DFT results

With r2SCAN+rVV10, we obtain for Tl₂Zr₄Te₅ (R3m, rhombohedral) (no spin) a calculated band gap E_g of 0.00 eV.
With hybrid DFT (HSE06), we obtain for CsCu₂TaS₄ (Ama2, orthorhombic) a calculated band gap E_g of 3.17 eV.